First-principles data

monoclinic AuKCsSb [P2_1/m]
functional: r2SCAN+rVV10
shear elastic modulus: 8.1 GPa
modulus of elasticity: 21.5 GPa
Poisson's ratio ν: 0.32
D_calc: 5.56 g/cc
bulk modulus B: 18.9 GPa
Ranganathan–Ostoja-Starzewski anisotropy index: 2.4

rhombohedral Ta3TiSc4N8 [R-3m]
functional: DFT (r2SCAN)
shear elastic modulus: 175 GPa
modulus of elasticity: 432 GPa
Poisson's ratio ν: 0.24
D_calc: 8.56 g/cc
bulk modulus B: 273 GPa
Ranganathan–Ostoja-Starzewski anisotropy index: 0.27

orthorhombic Mo2CaO4 [Pnma]
functional: r2SCAN+U
shear elastic modulus: 72.4 GPa
modulus of elasticity: 190 GPa
Poisson's ratio ν: 0.31
D_calc: 5.89 g/cc
bulk modulus B: 166 GPa
Ranganathan–Ostoja-Starzewski anisotropy index: 0.14

cubic IrEuKH6 [F-43m]
functional: DFT (r2SCAN)
shear elastic modulus: 21.3 GPa
modulus of elasticity: 54.0 GPa
Poisson's ratio ν: 0.27
D_calc: 5.71 g/cc
bulk modulus B: 38.7 GPa
Ranganathan–Ostoja-Starzewski anisotropy index: 0.01

rhombohedral AgRu2Y4 [R-3m]
functional: DFT (r2SCAN)
shear elastic modulus: 28.1 GPa
modulus of elasticity: 76.0 GPa
Poisson's ratio ν: 0.35
D_calc: 6.83 g/cc
bulk modulus B: 84.8 GPa
Ranganathan–Ostoja-Starzewski anisotropy index: 1.3

SrCaAg2As2 [P-3m1]
functional: DFT (r2SCAN)
shear elastic modulus: 34.0 GPa
modulus of elasticity: 85.4 GPa
Poisson's ratio ν: 0.26
D_calc: 5.79 g/cc
bulk modulus B: 53.9 GPa
Ranganathan–Ostoja-Starzewski anisotropy index: 0.55

tetragonal Ir4La2Ge3As [P-4m2]
functional: DFT (r2SCAN)
shear elastic modulus: 66.3 GPa
modulus of elasticity: 175 GPa
Poisson's ratio ν: 0.32
D_calc: 11.9 g/cc
bulk modulus B: 163 GPa
Ranganathan–Ostoja-Starzewski anisotropy index: 0.03

Li(NH3)I [Cmc21]
functional: r2SCAN+rVV10
shear elastic modulus: 5.9 GPa
modulus of elasticity: 15.4 GPa
Poisson's ratio ν: 0.31
D_calc: 2.65 g/cc
bulk modulus B: 13.7 GPa
Ranganathan–Ostoja-Starzewski anisotropy index: 0.29